Q: What does PET-OMat-S (machine-learned potential) give for Ni3Pt2Fe4Mn (No. 99)?
A: The ΔE_f is -0.10 eV/atom.

Q: What does DFT-PBEsol give for a (10-10) film of Ti4Ir3 (about 13 Å thick) (remark: doubtful: the average over energy may be far from the value at the Fermi level itself, and can even change the other way)?
A: The density of states within about 0.2 eV of the Fermi energy is 0.787 states/eV per atom.

Task: estimate the DFT-PBEsol result for Rh2LaSi2 (No. 139).
Answer: volume per atom 17.2 A^3/atom

Q: What does BEEF-vdW give for NiCoPt5Fe3 (No. 6)?
A: The magnetic moment per atom is 1.37 μB per atom.

When Ti0.25Nb0.75 (alloy, Im-3m) is measured, the Young's modulus is 104 GPa (298 K, dynamic impact).
Q: What does DFT-PBEsol give for TiNb3 (Fm-3m)?
A: The density of states within about 0.2 eV of the Fermi energy is 1.732 states/eV per atom, the mean carrier speed at the Fermi energy is 4.193 10⁵ m/s, the VRH shear modulus G is 25.04 GPa, the Hill-averaged Young's modulus is 71.46 GPa, the C11 is 221.2 GPa and the C12 is 134.1 GPa.

Task: estimate the r²SCAN+SOC result for a Hf atom occupying a W lattice site (Hf_W) in WNb4C2N3 (No. 187) (substituted fraction x = 1/4).
Answer: substitution energy E_sub -2.79 eV

Task: estimate the PBEsol+DMFT result for Pt2IrMn (No. 123).
Answer: largest screened d-shell local moment in the paramagnetic phase 3.691 μ_B and largest unscreened (instantaneous) d-shell local moment 3.846 μ_B

Q: What does hybrid DFT (HSE06) give for Hf2TaMoSi2 (Pmn21)?
A: The calculated E_gap is 0.00 eV.

Task: estimate the rVV10 result for a two-dimensional crystal of ordered Hf0.75Zr0.25Se0.25Te1.75 (No. 8) (N = 2 layers).
Answer: E_vac − E_F 4.90 eV

Task: estimate the hybrid DFT (HSE06) result for orthorhombic TaLaO4.
Answer: calculated largest gap near E_F 4.929 eV and calculated energy gap between occupied and unoccupied states 4.929 eV

Task: estimate the hybrid DFT (HSE06) result for the (110) surface plane of Sc2SiSe (No. 63) (7.6 Å thick film) (remark: doubtful: it includes the strain energy of another functional's geometry).
Answer: surface energy γ 1.56 J/m2

Q: What does r²SCAN+rVV10 give for V substituting for Mo in MoCu (P4/mmm) (1 in 16)?
A: The density of states within about 0.4 eV of the Fermi energy is 0.677 states/eV per atom.

Q: What does DFT-PBEsol give for SrPtAuSn2 (P4/nmm)?
A: The volume per atom is 23.5 A^3/atom.

Task: estimate the vdW-DF2 result for AgAu2PdBa6 (No. 146).
Answer: density of states within about 0.4 eV of the Fermi energy 0.701 states/eV per atom

Q: What does hybrid DFT (HSE06) give for the (001) surface plane of Zn2IrMg2 (No. 15) (13.2 Å thick film)?
A: The density of states within about 0.2 eV of the Fermi energy is 0.180 states/eV per atom.

Task: estimate the sX-LDA result for the (010) surface plane of HgCd2Te3 (No. 31) (13.8 Å thick film).
Answer: calculated smallest valence-to-conduction band gap at the same k-point 1.489 eV